Computed values

We ran rev-vdW-DF2 on GeSc2S2Te2 (R3m, no. 160) and found that its average volume per atom is 26 A^3/atom.